Calculated properties

With r2SCAN+rVV10, we obtain for chalcopyrite CdGeAs2 (space group I-42d) a formation energy of -0.1 eV per atom. In experiments on it, the formation enthalpy is -64.8 kJ/mol, or -0.168 eV/atom.
Calculations on Ag4PbMg7Ga4Se16 (space group P-4, #81) with r2SCAN meta-GGA yield a formation energy of -0.9 eV per atom.